trigonal Hf3TiBi2P2 (P3m1, no. 156); DFT (PBEsol); bulk modulus B_0 120 GPa
monoclinic ordered SbSe1.5S0.5 (Cm, no. 8); PET-MAD-S 1.6+D3(BJ) (machine-learned potential); bulk modulus B_0 24 GPa
cubic TaAgCo4 (F-43m, no. 216); DFT (PBEsol); bulk modulus B_0 223 GPa
tetragonal LaRu2AsP (I4mm, no. 107); DFT (PBEsol); bulk modulus B_0 115 GPa
trigonal K3H2Cl (P-3m1, no. 164); DFT (PBEsol); bulk modulus B_0 15 GPa
cubic CoPt3Si8 (Pm-3m, no. 221); r2SCAN meta-GGA; bulk modulus B_0 177 GPa
tetragonal LaCu2BiO2S2 (P4mm, no. 99); SevenNet-l3i5 (machine-learned potential); bulk modulus B_0 69 GPa
NaBaScWO6 (F-43m); MACE-MPA-0 (machine-learned potential); bulk modulus B_0 140 GPa
tetragonal ScTa2Ga4 (I4/mmm, no. 139); MACE-MPA-0 (machine-learned potential); bulk modulus B_0 124 GPa
CdZrPbO5 (P-1); DFT (PBEsol); bulk modulus B_0 141 GPa
orthorhombic IrNiSi2 (Pmm2, no. 25); DFT (PBEsol); bulk modulus B_0 221 GPa
cubic ScRuNiIn (F-43m, no. 216); DFT (PBEsol); bulk modulus B_0 155 GPa